{"compound": "reaction MoO2F2(g) + (CH3)2NNH2(g) → Mo(s) + 2 HCN(g) + 2 H2O(g) + 2 HF(g)", "method": "CCSD(T) with measured sublimation enthalpies", "ΔH_rxn(298 K) [eV]": 0.99}
{"compound": "the reaction 1/3 Ru3(CO)12(g) → Ru(s) + 4 CO(g)", "method": "ωB97M(2) with measured sublimation enthalpies", "remark": "the same calculation in ωB97M-V missed its lab check", "ΔH_rxn(298 K) [eV]": 2.49}
{"compound": "overall ALD reaction RhF6(g) + 3 HCHO(g) → Rh(s) + 3 CO(g) + 6 HF(g)", "method": "ωB97M(2) with measured sublimation enthalpies", "remark": "the same calculation in ωB97M-V missed its lab check", "ΔH_rxn(298 K) [eV]": -9.75}
{"compound": "reaction IrCp(CO)2(g) + 2 H2O(g) → Ir(s) + 3/4 CpH(g) + 3/4 CO2(g) + 5/2 CO(g) + 9/4 H2(g)", "method": "ωB97M(2) with measured sublimation enthalpies", "remark": "the same calculation in ωB97M-V missed its lab check", "ΔH_rxn(298 K) [eV]": 2.58}